We ran vdW-DF on Cu<sub>6</sub>Ir [C2/m] and found that its density of states within about 0.2 eV of the Fermi level is 0.521 states/eV per atom.
We ran r2SCAN+rVV10 on ordered CoGa<sub>0.8</sub>Al<sub>0.2</sub> [P4/mmm] (uniaxial [110] strain of -1.5%) (remark: doubtful: the average over energy may be far from the value at the Fermi level itself, and can even change the other way) and found that its density of states within about 0.2 eV of the Fermi level is 0.532 states/eV per atom.
When hexagonal ZrO [P-62m] is calculated with TPSS, the density of states within about 0.2 eV of the Fermi level is 0.044 states/eV per atom.
We ran r2SCAN meta-GGA on AuHf<sub>3</sub>N [Pm-3m] (under biaxial strain of +2% in the (110) plane, other dimensions fixed) and found that its density of states within about 0.2 eV of the Fermi level is 0.508 states/eV per atom, its energy relative to the unstrained cell is 16.83 meV/atom and its mean in-plane stress, positive in tension is 7.665 GPa.
We ran HISS on GaOs<sub>6</sub>Mn [P-6m2] and found that its density of states within about 0.2 eV of the Fermi level is 0.664 states/eV per atom.
When GaNbTiC [P-6m2] is calculated with AM05, the density of states within about 0.2 eV of the Fermi level is 0.308 states/eV per atom.
We ran DFT (PBEsol) on CaPdSi2Ge [I4mm] (on the lattice of CaPdGa2Ge) and found that its density of states within about 0.2 eV of the Fermi level is 0.219 states/eV per atom.
We ran r2SCAN meta-GGA on Co2Cu3Pt3 [Pm] (on the lattice of Co2Cu3Ni3) and found that its density of states within about 0.2 eV of the Fermi level is 0.637 states/eV per atom, its spin polarisation near the Fermi level is -52.64 % and its largest spin moment on one atom is 1.954 μB.
We ran PBEsol+SOC on Mo<sub>8</sub>Cu [I4/mmm] and found that its density of states within about 0.2 eV of the Fermi level is 0.798 states/eV per atom.
We ran DFT (PBEsol) on Sn<sub>3</sub>InMg<sub>4</sub>Ba<sub>2</sub> [P-4m2] and found that its density of states within about 0.2 eV of the Fermi level is 0.333 states/eV per atom.
We ran DFT-LDA on TaCd<sub>2</sub>ScO<sub>6</sub> [P4/mmm] and found that its density of states within about 0.2 eV of the Fermi level is 0.177 states/eV per atom.
When InFe<sub>2</sub>Ti<sub>2</sub> [P4/mbm] is calculated with TM, the density of states within about 0.2 eV of the Fermi level is 0.733 states/eV per atom, the spin polarisation near the Fermi level is -7.67 % and the largest spin moment on one atom is 1.690 μB.